Calculated properties

Task: estimate the r2SCAN result for Ti2NbC3 in Pnma.
Answer: unscreened Drude plasma energy 4.84 eV, smallest eigenvalue of the unscreened plasma frequency tensor 4.48 eV, lowest plasmon energy 12.17 eV, absorptance averaged over the solar spectrum in the opaque limit 51 %, visible light transmission (VLT) through a 10 nm film 31 % and hyperbolic spectral bandwidth Δ(ħω) 0.00 eV